Simulation summary

Q: What does r²SCAN give for Cu6TaVSe8 (P-4m2)?
A: The largest squared electromechanical coupling factor for thickness-shear vibration is 1.1 %, the thin-film piezo coefficient e31f (max.) is 0.15 C/m2 and the maximum harvesting FOM (e31,f)²/(ε_0ε_r) is 0.33 GPa.

Task: estimate the r²SCAN result for Zn₈TeSe₇ (F-43m, cubic).
Answer: largest squared electromechanical coupling factor for thickness-shear vibration 0.0 %, thin-film piezo coefficient e31f (max.) 0.02 C/m2 and maximum harvesting FOM (e31,f)²/(ε_0ε_r) 0 GPa

Task: estimate the r²SCAN result for terbium copper tin sulfide (Tb₃CuSnS₇) (P6₃, hexagonal).
Answer: largest squared electromechanical coupling factor for thickness-shear vibration 7.2 %, thin-film piezo coefficient e31f (max.) 0.68 C/m2 and maximum harvesting FOM (e31,f)²/(ε_0ε_r) 3.3 GPa

Task: estimate the r²SCAN result for chalcopyrite CaGeN₂.
Answer: largest squared electromechanical coupling factor for thickness-shear vibration 40.8 %, thin-film piezo coefficient e31f (max.) 4.24 C/m2 and maximum harvesting FOM (e31,f)²/(ε_0ε_r) 96.5 GPa

Q: What does r²SCAN give for lanthanum yttrium oxide (LaYO₃) (C2, monoclinic)?
A: The largest squared electromechanical coupling factor for thickness-shear vibration is 0.2 %, the thin-film piezo coefficient e31f (max.) is 0.09 C/m2 and the maximum harvesting FOM (e31,f)²/(ε_0ε_r) is 0.05 GPa.

Task: estimate the PBEsol+U result for strontium ruthenium oxide (Sr₆Ru₃O₁₄) (P3, trigonal).
Answer: largest squared electromechanical coupling factor for thickness-shear vibration 15.0 %, thin-film piezo coefficient e31f (max.) 1.06 C/m2 and maximum harvesting FOM (e31,f)²/(ε_0ε_r) 7.6 GPa

Task: estimate the r2SCAN+rVV10 and r2SCAN result for Cd₄Te₃Se (R3m, rhombohedral).
Answer: largest squared electromechanical coupling factor for thickness-shear vibration 0.7 %, thin-film piezo coefficient e31f (max.) 0.13 C/m2 and maximum harvesting FOM (e31,f)²/(ε_0ε_r) 0.2 GPa

Q: What does r²SCAN give for Ag2BiAlS4 (Pmn21)?
A: The largest squared electromechanical coupling factor for thickness-shear vibration is 5.6 %, the thin-film piezo coefficient e31f (max.) is 0.39 C/m2 and the maximum harvesting FOM (e31,f)²/(ε_0ε_r) is 1.8 GPa.

Task: estimate the r²SCAN result for Li₂B₃O₄F₃ (P2₁2₁2₁, orthorhombic).
Answer: largest squared electromechanical coupling factor for thickness-shear vibration 2.1 %, thin-film piezo coefficient e31f (max.) 0.12 C/m2 and maximum harvesting FOM (e31,f)²/(ε_0ε_r) 0.35 GPa

Q: What does r²SCAN give for Ag2CdGeS4 (Pmn21)?
A: The largest squared electromechanical coupling factor for thickness-shear vibration is 5.7 %, the thin-film piezo coefficient e31f (max.) is 0.47 C/m2 and the maximum harvesting FOM (e31,f)²/(ε_0ε_r) is 2.5 GPa.

Task: estimate the PBEsol+U result for magnesium niobium oxide (MgNb₃O₈) (Cm, monoclinic).
Answer: largest squared electromechanical coupling factor for thickness-shear vibration 1.8 %, thin-film piezo coefficient e31f (max.) 0.90 C/m2 and maximum harvesting FOM (e31,f)²/(ε_0ε_r) 1.9 GPa

Q: What does r²SCAN give for Pr₃WO₉B (P6₃, hexagonal)?
A: The largest squared electromechanical coupling factor for thickness-shear vibration is 3.1 %, the thin-film piezo coefficient e31f (max.) is 0.35 C/m2 and the maximum harvesting FOM (e31,f)²/(ε_0ε_r) is 0.95 GPa.

Task: estimate the r2SCAN+rVV10 and r2SCAN result for Bi₂Te₂S (R3m, rhombohedral).
Answer: largest squared electromechanical coupling factor for thickness-shear vibration 4.9 %, thin-film piezo coefficient e31f (max.) 1.16 C/m2 and maximum harvesting FOM (e31,f)²/(ε_0ε_r) 1.3 GPa

Task: estimate the r²SCAN result for Al₂ZnGeN₄ (I-42m, tetragonal).
Answer: largest squared electromechanical coupling factor for thickness-shear vibration 1.3 %, thin-film piezo coefficient e31f (max.) 0.45 C/m2 and maximum harvesting FOM (e31,f)²/(ε_0ε_r) 2.5 GPa

Task: estimate the r²SCAN result for AlN (F-43m).
Answer: largest squared electromechanical coupling factor for thickness-shear vibration 1.8 %, thin-film piezo coefficient e31f (max.) 0.51 C/m2 and maximum harvesting FOM (e31,f)²/(ε_0ε_r) 3.6 GPa

Q: What does r2SCAN+U and HSE06 give for Mn₆OF₁₁ (Cm, monoclinic)?
A: The largest squared electromechanical coupling factor for thickness-shear vibration is 1.5 %, the thin-film piezo coefficient e31f (max.) is 0.39 C/m2 and the maximum harvesting FOM (e31,f)²/(ε_0ε_r) is 1.8 GPa.

Task: estimate the r2SCAN+rVV10 and r2SCAN result for indium aluminum arsenide (In₇AlAs₈) (F-43m, cubic).
Answer: largest squared electromechanical coupling factor for thickness-shear vibration 0.1 %, thin-film piezo coefficient e31f (max.) 0.07 C/m2 and maximum harvesting FOM (e31,f)²/(ε_0ε_r) 0 GPa

Q: What does r2SCAN+rVV10 and r2SCAN give for Ga2S3 (I41md)?
A: The largest squared electromechanical coupling factor for thickness-shear vibration is 0.6 %, the thin-film piezo coefficient e31f (max.) is 0.15 C/m2 and the maximum harvesting FOM (e31,f)²/(ε_0ε_r) is 0.36 GPa.

Q: What does r2SCAN+rVV10 and r2SCAN give for HgBeTe2 (I-42d)?
A: The largest squared electromechanical coupling factor for thickness-shear vibration is 0.5 %, the thin-film piezo coefficient e31f (max.) is 0.15 C/m2 and the maximum harvesting FOM (e31,f)²/(ε_0ε_r) is 0.2 GPa.

Task: estimate the r²SCAN result for Sm3WO6(BO3) (P63).
Answer: largest squared electromechanical coupling factor for thickness-shear vibration 3.8 %, thin-film piezo coefficient e31f (max.) 0.51 C/m2 and maximum harvesting FOM (e31,f)²/(ε_0ε_r) 2.0 GPa

Q: What does r²SCAN give for Ga₃Cu₃SiSe₈ (P-4, tetragonal)?
A: The largest squared electromechanical coupling factor for thickness-shear vibration is 0.0 %, the thin-film piezo coefficient e31f (max.) is 0.05 C/m2 and the maximum harvesting FOM (e31,f)²/(ε_0ε_r) is 0.02 GPa.

Task: estimate the r2SCAN+rVV10 and r2SCAN result for Ba₆AsP₃ (R3, rhombohedral).
Answer: largest squared electromechanical coupling factor for thickness-shear vibration 0.3 %, thin-film piezo coefficient e31f (max.) 0.07 C/m2 and maximum harvesting FOM (e31,f)²/(ε_0ε_r) 0.03 GPa

Task: estimate the r²SCAN result for CuY₃SiSe₇ (P6₃, hexagonal).
Answer: largest squared electromechanical coupling factor for thickness-shear vibration 21.7 %, thin-film piezo coefficient e31f (max.) 1.49 C/m2 and maximum harvesting FOM (e31,f)²/(ε_0ε_r) 11.5 GPa

Q: What does r2SCAN+rVV10 and r2SCAN give for Ba₄OCl₆ (P6₃mc, hexagonal)?
A: The largest squared electromechanical coupling factor for thickness-shear vibration is 3.9 %, the thin-film piezo coefficient e31f (max.) is 0.28 C/m2 and the maximum harvesting FOM (e31,f)²/(ε_0ε_r) is 1.1 GPa.